Calculated properties

We ran r2SCAN+rVV10 on MnCdMgTe$_{3}$ (space group No. 156) and found that its energy separation to the next valence band of the same spin is 0.03 eV. We ran r2SCAN+rVV10 on Ag$_{3}$Gd$_{2}$CsTe$_{5}$ (space group No. 63) and found that its energy separation to the next valence band of the same spin is 0.00 eV. We ran r2SCAN+U on FeO (space group C2/m) and found that its energy separation to the next valence band of the same spin is 1.18 eV. When Zn2GaCr3Se8 (space group R-3m) is calculated with r²SCAN, the energy separation to the next valence band of the same spin is 0.00 eV. We ran r²SCAN on BeHgRbF$_{6}$ (space group No. 5) and found that its energy separation to the next valence band of the same spin is 0.50 eV. We ran r²SCAN on Ni$_{2}$BaS$_{3}$ (space group No. 63) and found that its energy separation to the next valence band of the same spin is 0.08 eV. We ran r²SCAN on PaCeS$_{4}$ (space group No. 141) and found that its energy separation to the next valence band of the same spin is 0.00 eV. We ran r2SCAN+U on UAg$_{3}$Cl$_{8}$ (space group No. 21) and found that its energy separation to the next valence band of the same spin is 0.00 eV. When Mn$_{2}$O$_{5}$P (space group No. 58) is calculated with r2SCAN+U, the energy separation to the next valence band of the same spin is 0.44 eV. We ran r2SCAN+U on FeTmO$_{3}$ (space group No. 185) and found that its energy separation to the next valence band of the same spin is 0.00 eV. When Li2MnVF6 (space group R3) is calculated with r2SCAN+U, the energy separation to the next valence band of the same spin is 0.00 eV and the absolute energy difference between the majority- and minority-spin VBMs is 2.16 eV. When CoKCsBr$_{4}$ (space group No. 11) is calculated with r2SCAN+U+rVV10, the energy separation to the next valence band of the same spin is 0.00 eV.